First-principles data

Q: What does DFT (LDA) give for Ge5Si2C in P3m1 (+0.5% (0001) biaxial strain)?
A: The unit cell dimension a is 3.774 Å, the unit cell dimension c is 12.34 Å, the theoretical density is 4.708 g/cm³, the average nearest-neighbor distance is 2.221 Å, the smallest first-neighbour distance of germanium is 2.253 Å and the maximum distance from Ge to its first-shell neighbors is 2.443 Å.